Computed values

compound & symmetry & case & method & remark & result \\
\hline
amorphous Co₂Si (a-Co₂Si) & - & melt-quenched, collinear FM starting moments, without lattice vibrations & LDA + Kubo-Greenwood on PBEsol geometries & the same calculation in PBEsol missed its lab check on glasses; a learned potential made the glass & residual resistivity of the spin channel parallel to the starting moments 280 μΩ cm; single-channel residual resistivity for spin opposite to the starting moments 340 μΩ cm \\
CoSi2 & Fm-3m & randomly placed Co atoms on Si sites, 2.9 per 100 lattice sites, or 4% of the Si sites, begun with parallel moments, atoms at rest, averaged over directions & PBEsol + Kubo-Greenwood & - & spin-up residual resistivity (spin parallel to the initial moments) 120 μΩ cm; residual resistivity ρ_↓ of the spin channel antiparallel to the initial magnetic moments 170 μΩ cm \\